First-principles data

r²SCAN run on (010) VGaO3 surface [Cmcm, no. 63], 12.1 Å slab (remark: not the ground state) finished: largest spin moment on one atom = 1.717 μB
mBEEF run on Fe2Al, thin (0001)-oriented layer, ~10 Å thick ({111} of the parent cubic lattice) finished: density of states within about 0.2 eV of the Fermi level = 0.575 states/eV per atom, spin polarisation near the Fermi level = -25.90 %, largest spin moment on one atom = 2.480 μB